a-InGaZnO4 cooled at a rate of 3 × 10¹² K/s, O atom (bonded to 1 In, 1 Ga and 2 Zn; 3.51 Å from the defect) at an O vacancy (charge 0; the missing O was bonded to 2 Ga and 2 Zn; nearest metals Ga at 1.5 Å, Zn at 1.8 Å, Zn at 1.9 Å, Ga at 2.4 Å and Zn at 3.5 Å)
functional: r²SCAN
remark: such values missed their lab check; a learned potential made the glass
¹⁷O QCC (C_Q): 2.62 MHz
η (EFG): 0.45